Calculated properties

Within LAK + Landauer transport, S substituting for Ni at the Σ5 (210)[001] symmetric tilt grain boundary in CsCl-type NiAl (1.36 solute atoms per nm²) (remark: the same calculation in r2SCAN missed its lab check on pure metals' clean boundaries; may not be converged) is found to have a solute-induced increase in specific grain boundary resistance of 0.258 fΩ m², a specific resistance of 1.11 fΩ m², a mean electron reflectivity of 52.9 % and a Landauer–Büttiker conductance per unit area of 0.4775 ×10¹⁵ S/m². Within r2SCAN-D4//ωB97X-D3(BJ), the MnS⁺ + S + 2e⁻ channel in electron ionization of gaseous MnS2 (remark: not checked against measurements) is found to have a thermodynamic threshold (T = 0 K) of 11.36 eV. Within r2SCAN+rVV10, SiBr4 on a β-Si3N4(0001) substrate with NH2 and NH areal densities of 6.0 and 6.0 nm⁻², respectively (non-dissociative adsorption, θ = 0.67 nm⁻²) (remark: not checked against measurements) is found to have an Ead (negative values indicate attraction to the surface) of -0.43 eV. Within r2SCAN, an extra Pb atom in amorphous SiO2 (charge +1, mean over cells' lowest sites) (remark: a learned potential made the glass) is found to have a QB(Pb) of 0.88 e and a total magnetic moment of 1 Bohr magnetons. Within PBE0-D4//rev-vdW-DF2, W4Cl16S4(s) (P21/c molecular crystal with 2 formula units in the primitive unit cell) (remark: the same calculation in rev-vdW-DF2 missed its lab check on differences between like compounds; melting and decomposition are ignored) is found to have a log₁₀(P_sat/Pa) at 0 °C of -1.6, a log₁₀(P_sat/Pa) at 25 °C of -0.2, a log₁₀(P_sat/Pa) at 50 °C of 1.0, a log₁₀(P_sat/Pa) at 100 °C of 2.8 and a temperature giving 1 Torr saturation vapor pressure over the solid of 353 K. The reaction [I]* + Hf(NMe2)4 → NMe2* + [I]Hf(NMe2)3 (Hf(NMe2)4 = tetrakis(dimethylamido)hafnium) at a full inhibitor layer of iodoethane (bound by EtI → C2H4* + I* + ½ H2; 2.5 per nm²) on bare Ru(0001) (1.57 nm² cell) was studied in r2SCAN+rVV10 (remark: not checked against measurements; from a constrained structure, not a true saddle; the products lie above the transition state), where its energy of the transition state with respect to the separated reactants equals 0.80 eV. Within transition-state theory on rev-vdW-DF2//r2SCAN+rVV10 (no better than guessing on published processes), the initial uptake of tricarbonyl(trimethylenemethane)ruthenium after the inhibitor butylamine (100 Pa; a full layer wherever it stays) on bare Ru(0001) versus amorphous SiO2 with 4.1 OH per nm² (precursor at 10 Pa) (remark: this method missed its lab check on sticking probabilities; first steps on ideal surfaces, not a film's selectivity; one patch of a glass that a learned potential made; the limits are for a further step that takes 1 s or no time; the reference surface relaxed to a lower form; the slab has a lower form; this approach missed its lab check on selectivity; uptake on Ru(0001) is rough) is found to have a lower limit of log10 of the uptake-rate ratio Ru(0001)/SiO2 at 250 °C of 3.2, a lower limit of log10 of the uptake-rate ratio Ru(0001)/SiO2 at 350 °C of 2.8, a maximum log10 ratio of uptake rates, Ru(0001) over SiO2, at 250 °C (upper bound) of 5.5 and a maximum log10 ratio of uptake rates, Ru(0001) over SiO2, at 350 °C (upper bound) of 6.8. gaseous ReBr2 (name: rhenium dibromide) was studied in ωB97M-V//ωB97X-D3(BJ), where its ΔE_relax (cation, neutral geometry → cation geometry) equals -0.53 eV and its energy of the relaxed anion relative to the anion at the neutral geometry equals -0.02 eV. Within HSE06 on r2SCAN geometries, an In atom (bonded to 6 O at 2.11 to 2.50 Å) in amorphous InZnO_x (In/Zn = 5/1) (pristine structure from quench run 2) (remark: such values missed their lab check, which had only other elements; a learned potential made the glass; the sign means little, as η is near 1) is found to have a C_Q(¹¹⁵In) of -291 MHz. Within rev-vdW-DF2, the elementary step Si3H8* + * → SiH3SiHSiH3* + H* on tetragonal WSi2(112) with Si termination is found to have a stretched Si-H bond length in the TS geometry (bond breaking) of 1.63 angstrom, an absolute value of the transition-state imaginary frequency, frozen slab of 178 cm⁻¹, a q_ads(TS), net Bader charge of -0.11 e and a ZPE difference between transition state and initial state of -0.07 eV. Within LAK, O vacancy in amorphous HfO2 stack with Ru(0001) electrodes (5.2 angstrom from the electrode's outer atomic plane at interface no. 2, inside non-crystalline HfO2, bonding partners 3 Hf, 10.5×10¹³ per square centimetre) (remark: one site in one model; includes a wider rearrangement of the stack; a lone defect's would differ; far spins add noise; not checked against measurements) is found to have a defect formation energy at the electrode Fermi level, referenced to O2 molecules of 4.84 eV, an energy to transfer this site's O into an inner interstitial site of the electrode (negative if energetically favourable) of 5.93 eV and an energy to move O from this site to the nearer interface (negative if favorable) of 1.68 eV. an adsorbed Ir monomer on graphene was studied in r2SCAN+rVV10, where its shortest interatomic distance to C at the top of the lowest hopping barrier equals 2.02 angstrom, its zTS − z_top(clean) for the lowest-barrier hop equals 2.01 angstrom, its Bader charge at the saddle point of the lowest-barrier hop equals 0.12 e and its magnitude of the Hirshfeld atomic spin population N↑ − N↓ of the adatom at the easiest hop's saddle point equals 0.85 Bohr magnetons. the reaction Y(NH2)2(g) + e⁻ → Y(NH2)(g) + NH2⁺(g) + 2e⁻ was studied in r2SCAN-D4//ωB97X-D3(BJ) (remark: not checked against measurements), where its thermodynamic threshold (T = 0 K) equals 14.99 eV. Within PBEsol ΔSCF on r2SCAN+rVV10 geometries, a C atom (in C2H5S; bonded to 3 H and C) of the adsorbed product of the step OH* + EtSH → SEt* + H2O on hydroxylated monoclinic ZrO2(-111) surface (4.5 bridging OH/nm²) (0.75 nm⁻² coverage) (remark: its lab check passed, but had no case like this; the product may have lower forms) is found to have a C 1s core-level binding energy (CLBE, from the surface's pre-adsorption vacuum level, aligned to one measured peak) of 289.20 eV. the Si vacancy on Mo/Si-terminated A15 Mo3Si(100) (ideal cut, lowest-energy termination) was studied in r2SCAN + transition-state theory with r2SCAN vibrations (remark: this method missed its lab check on pure metals' adatoms; a lower path may exist), where its base-10 logarithm of the defect's surface diffusion coefficient in cm²/s along the slower of two perpendicular axes at 300 °C equals -35.4, its log10 of the surface mass-transport diffusion coefficient times surface layer thickness (δD_s, cm³/s) at 100 °C, slower of two perpendicular in-plane axes, stoichiometric crystal equals -101.3, its log10 of the surface mass-transport diffusion coefficient times surface layer thickness (δD_s, cm³/s) at 300 °C, slower of two perpendicular in-plane axes, stoichiometric crystal equals -68.2 and its log10 of the surface mass-transport diffusion coefficient times surface layer thickness (δD_s, cm³/s) at 400 °C, slower of two perpendicular in-plane axes, stoichiometric crystal equals -59.1. tetragonal (P42/nmc) ZrO2 with La on 6.25% of the cation sites and compensating vacancies on 1.56% of the O sites (clamped to the polar phase's (001) plane at -3% biaxial strain, in its own lowest orientation, one quasi-random Zr30La2O63 cell) was studied in LDA (remark: not checked against measurements), where its one third of the trace of the optical dielectric tensor equals 5.53. Within r2SCAN, an O atom (bonded to 2 Ga and 1 Zn; 2.85 Å from the defect) at an O vacancy holding two H (charge 0; as two H on metals; the missing O was bonded to 1 Ga and 2 Zn; nearest metals Zn at 1.5 Å, Zn at 2.7 Å, Zn at 2.8 Å, Zn at 3.5 Å and Ga at 3.5 Å) in amorphous InGaZnO4 (remark: not checked against measurements; a learned potential made the glass; the structure isn't a minimum in HSE06; includes a lasting rearrangement of the glass; with the core hole its sign may differ) is found to have an initial-state O 1s core-level binding energy shift relative to the O average in the defect-free film of 0.15 eV and an initial-state O 1s core-level shift (CLS) from the same atom's binding energy in the pristine structure of 0.11 eV. a free pair of neutral helium and manganese atoms (ΔE = E_pair − ΣE_atom, lowest electronic state identified) was studied in scalar-relativistic MP2 (remark: not checked against measurements), where its interatomic potential at 3.25 Å equals 0.043 eV. the intermediate in the aqueous oxidation of the Si-Ge bond of SiH(GeH3)(SiH3)-GeH3 (a cluster model of SiGe) by HO2⁻ (3 further explicit waters, etchant at 1 mol/L, multistep oxidation; at this point: adduct) was studied in ωB97M-V/SMD//B3LYP-D4, where its WBI of the Si–Ge bond to the leaving group equals 0.92, its IAO atomic charge at the Si centre equals 0.44 e, its IAO charge on the leaving Ge equals 0.17 e and its Si-O WBO (newly formed bond) equals 0.38. Within PW6B95-D3(BJ)//ωB97X-D3(BJ), gas-phase ligand exchange between NbF5 and Si2H6 to form NbHF4 and SiH3SiH2F (remark: not checked against measurements) is found to have a ΔH‡ (298 K, singlet path, vs. separated reactants) of 66.2 kJ mol⁻¹. an isolated pair of neutral Y and Sn atoms (lowest electronic state found, the interaction energy over the bare nuclei's repulsion) was studied in scalar-relativistic r2SCAN (remark: not checked against measurements), where its screening function χ at an internuclear separation of 0.7 Å equals 0.0244, its screening function χ at an internuclear separation of 0.8 Å equals 0.0167, its screening function χ at an internuclear separation of 0.9 Å equals 0.0116, its screening function χ at an internuclear separation of 1 Å equals 0.00831, its screening function χ at an internuclear separation of 1.1 Å equals 0.00608 and its screening function χ at an internuclear separation of 1.2 Å equals 0.00450. antiparallel-stacked bilayer ZrSe2 (AbC CbA) (atomic planes listed from the bottom, A/B/C for anions and a/b/c for cations) was studied in LDA (remark: not checked against measurements; rough, as the gap is nearly or fully closed), where its energy referenced to the AbC AcB stacking order equals 58.61 meV per unit cell and its interlayer spacing d (between the facing atomic planes) equals 3.422 angstrom. The band of the torsion of OH bonded to Si (mixed with the rock of CH3 bonded to N; the highest in wavenumber of 3 such; one mode per cell) at the reacting site after the step O-H* + SiMe2(NMe2)2 → O-SiMe(NMe2)2* + CH4 on hydroxylated α-cristobalite SiO2(101) (single silanols, 4.9 OH/nm²) (in-plane cell area of 1.6 nm²) was studied in r2SCAN+rVV10 (remark: not checked against measurements; the product may have lower forms), where its infrared intensity I⊥ (per cell, field perpendicular to the surface plane) equals 0.1 km/mol. the dissociation of adsorbed SiICH3 into adsorbed CH3 and SiI on the Si-terminated NbSi2(10-12) surface was studied in harmonic transition-state theory on r2SCAN+rVV10//rev-vdW-DF2 (remark: the same calculation in rev-vdW-DF2 missed its lab check on barriers; the surface itself rearranges), where its log10(kf/s⁻¹) at 200 °C equals 0.5, its log10(kf/s⁻¹) at 300 °C equals 2.5 and its log10(kf/s⁻¹) at 400 °C equals 3.9. a regular In-O bond near the interface of amorphous Al2O3 on amorphous InGaZnO4 (3.3 Å into the amorphous InGaZnO4 from interface 2, total charge 0, reaction: In-O + HF → In-F + H-O) was studied in r2SCAN+rVV10 (remark: one path at one site in one model; the start was held apart, and is no minimum; the start is hardly a minimum; the path dips below its start; not checked against measurements), where its initial-state energy relative to the isolated neutral site and gas-phase HF equals -0.32 eV. The reaction SiH2CH3* + H* → SiH2* + CH4(g) (elimination from an adsorbed fragment; the group's CH3 leaves with the other site's H) at the two atoms of one dimer (Si-SiH2CH3 and Si-H) on otherwise H-passivated Si(001)-2×1 surface (A = 2.36 nm² per surface cell) was studied in r2SCAN+rVV10 (remark: not checked against measurements; the path's product lies well above the lowest), where its overall reaction energy, products separated equals 2.34 eV, its ΔE_rxn (adsorbed products, before desorption) equals 2.25 eV and its E_des (product) equals 0.09 eV. the gas-phase reaction SiCl3(NHiPr) → SiCl3 + NHiPr was studied in a collision-limit estimate on PBE0-D3(BJ) (remark: not checked against measurements), where its log10 of the upper limit to the high-pressure-limit rate constant (s⁻¹) at 200 °C equals -26.4, its log10 of the upper limit to the high-pressure-limit rate constant (s⁻¹) at 300 °C equals -18.2 and its log10 of the upper limit to the high-pressure-limit rate constant (s⁻¹) at 400 °C equals -12.5. Within RPBE, Al substituting for Si at the Σ9 (221)[1-10] symmetric tilt grain boundary in fluorite CoSi2 (solute coverage of one atom per 1.27 nm²) (remark: not checked against measurements) is found to have an E_seg at the most stable segregation site, relative to a substitutional site in bulk CoSi2 (negative if bound) of -0.33 eV. gaseous C2N2 (name: cyanogen) was studied in r2SCAN-D4//ωB97X-D3(BJ), where its adiabatic IE equals 12.89 eV. Within r2SCAN+rVV10//rev-vdW-DF2, SiI2 adsorbed on the (10-12) facet of TaSi2 with Si as the terminating layer (remark: the same calculation in rev-vdW-DF2 missed its lab check on binding energies; some starts fell apart, so it may be short-lived) is found to have a harmonic Gibbs free energy of adsorption at 10 Pa and 200 °C of -1.19 eV, a harmonic Gibbs free energy of adsorption at 10 Pa and 300 °C of -0.93 eV and a harmonic Gibbs free energy of adsorption at 10 Pa and 400 °C of -0.66 eV. the reaction Sc(CH3C(O)CHC(CH2)O)(acac)2* → Sc(acac)2* + CH3C(O)CHC(CH2)O* on Al/Sc-terminated Al3Sc(111) (acac: acetylacetonate) was studied in harmonic transition-state theory on optB88-vdW//rev-vdW-DF2 (remark: the same calculation in rev-vdW-DF2 missed its lab check on barriers), where its log10(kf/s⁻¹) at 200 °C equals 7.2, its log10(kf/s⁻¹) at 300 °C equals 8.6, its log10(kf/s⁻¹) at 400 °C equals 9.6 and its log10 kb (s⁻¹ per site, unit coverages) at 300 °C equals 9.0. Within harmonic transition-state theory on r2SCAN+rVV10//rev-vdW-DF2, the elementary step C2H2_ad → 2 CH_ad on Rh(111) with a N precoverage of 4.0 × 10¹⁴ atoms/cm² (in-plane cell area 1.01 nm²) (remark: the same calculation in rev-vdW-DF2 missed its lab check on clean surfaces' barriers; the saddle has no imaginary mode on a rigid slab; any barrier to entering the layer is left out; DFT didn't follow the whole path; the slab's lower magnetic state isn't used) is found to have a log10 of the reactive sticking coefficient at 300 °C, neglecting site blocking by the layer of 0.0.